[transition-state theory on optB88-vdW//r2SCAN+rVV10] bare molybdenum(110), reaction MoOCl4 → MoOCl3* + Cl* at a full inhibitor layer of butylphosphonic acid (bound by BuPO3H2 → PC4H10O3* + ½ H2; 5.9 per nm²), less one molecule per cell,, 1.54 nm² cell, gas at 10 Pa (remark: not checked against measurements; a product has no bond to the surface, and might desorb; each molecule is taken to wait as the bound ion; from a constrained structure, not a true saddle; the inhibitors move aside, over an unknown barrier; the reference layer relaxed to a lower form; the top may be a constrained point on the way into the layer; with estimated vibrations): log k_b (base 10, backward reaction, s⁻¹) at 400 °C = 2.5
[ωB97X-D3(BJ)] the gas-phase oxidative addition Rh(C2H4)Cp + CH4 → RhH(C2H4)(CH3)Cp: d(C–H) of the broken bond in the product = 2.24 Å, C-H Mayer BO (cleaved bond, product) = 0.07, r(Rh–C) for the bond formed in the product = 2.06 Å, Mayer bond order between the newly bonded Rh and C atoms in the product = 0.94, r(Rh–H) for the bond formed in the product = 1.53 Å, Mayer bond order between the newly bonded Rh and H atoms in the product = 0.81
[HSE06] In dangling bond (backed by two As and one O) with added Cl near the interface of HfO2 on In-terminated InAs(001), 0.2 Å into the InAs from interface 1, the upper cation-terminated (001) face of InAs against HfO2 (remark: one site in one model; the site was built around H, so may be tight; a lower structure may be missing; the passivant also bonds to other atoms; not checked against measurements): passivation reaction energy relative to Cl₂ molecules, with the Fermi level at InAs midgap (negative if exothermic) = -1.12 eV, passivation reaction energy (negative if exothermic) from HCl, releasing 1/2 H2 (Fermi level at mid-gap of InAs) = -0.14 eV
[RPBE//r2SCAN+rVV10] adsorbate-free Cu(100), etch step HF(g) → F (on 2 Cu) + H (on 2 Cu) (HF breaking its H-F bond), 1.01 nm² cell (remark: not checked against measurements): activation energy E_a, referenced to the adsorbed state = 0.78 eV, energy of the transition state relative to the isolated reactants = 0.81 eV, E_a,rev = 0.76 eV, overall activation barrier (maximum energy increase from any state to a subsequent one) = 0.81 eV
[PBEsol on r2SCAN+rVV10 geometries] a free-standing (110) film of 8 cation layers cut from cubic (Fm-3m) HfO2, with 3 H2O taken up on each face per 36 Å² cell (remark: not checked against measurements; the film left that phase as it relaxed, and what it became depends on the search): surface excess energy per unit area relative to the parent crystal and gaseous H₂O at 0 K, averaged over both sides = -0.825 J/m², excess energy over the bulk monoclinic (P21/c) polymorph and free H₂O molecules at 0 K = -27.9 meV per cation
[ωB97M-V//ωB97X-D3(BJ)] gaseous MoCl4(OMe2), name: tetrachloro(dimethyl ether)molybdenum (remark: not checked against measurements): adiabatic electron affinity (AEA) = 2.81 eV
[r²SCAN] 180° domain wall on the (101̄0) plane in wurtzite SiC, the zigzag inversion boundary IDB* (remark: not checked against measurements): σ_DW = 465 mJ/m², Peierls barrier of the domain wall per unit area = 999.6 mJ/m², polarization jump across the domain wall = 381.9 μC/cm²
[rev-vdW-DF2//r2SCAN+rVV10] Si(111), with one F on each top Si atom, etch step (*Si)SiF3 + *Si-F → *Si + *Si + SiF4(g) (SiF4 leaving, with a neighbour's F; once the site has reacted with 2 F2), 1.15 nm² cell (remark: not checked against measurements; an adsorbed atom starts beneath the surface): ΔE_rxn (to adsorbed products) = -0.54 eV
[HSE06+D3(BJ)//r2SCAN+rVV10] single Mn adatom on monolayer h-BN, unreacted with the surface (remark: the same calculation in r2SCAN+rVV10 missed its lab check): energy released on adsorbing a free atom from vacuum (positive if exothermic) = 0.32 eV
[transition-state theory with Eckart tunneling on PBE0-D3(BJ)//ωB97X-D3(BJ)] vapor-phase conversion of Ir(CH₂CHCH₂)(CO)₃ and SiH₂Cl₂ into IrCl(CO)₃ and SiH₂ClCH₂CHCH₂ by exchange of ligands (remark: not checked against measurements; part of the path wasn't followed, so the barrier may be higher): log10 of the high-pressure-limit rate constant (cm³ molecule⁻¹ s⁻¹) at 100 °C = -30.7, log10 of the high-pressure-limit rate constant (cm³ molecule⁻¹ s⁻¹) at 200 °C = -27.5, log10 of the high-pressure-limit rate constant (cm³ molecule⁻¹ s⁻¹) at 300 °C = -25.3, log10 of the high-pressure-limit rate constant (cm³ molecule⁻¹ s⁻¹) at 400 °C = -23.8
[r²SCAN] beta-trisilicon tetranitride in P6₃/m, silicon-vacancy pair (SiN–VN), on the N site with 3 Si neighbours at a mean 1.73 Å and the N site with 3 Si neighbours at a mean 1.74 Å, net spin 0 μB at charge +2 and 1 μB at charge +1, in a metastable form at charge +1 (remark: such values missed their lab check): 0 K emission peak width (FWHM) for capture of a CBM electron by the +2 charge state = 0.53 eV, emission linewidth at 0 K for hole capture by the +1 charge state = 0.53 eV
[PBEsol ΔSCF on r2SCAN+rVV10 geometries] gaseous hexachlorodisilane (Si2Cl6), Si atom (bonded to 3 Cl and Si; one of 2 alike), isolated molecule: Si 2p3/2 core ionization energy (vacuum-level reference, calibrated using one measured peak) = 109.05 eV, ΔBE(Si 2p3/2) vs. gas-phase SiH₄ (reference Si bonded to 4 H) = 1.95 eV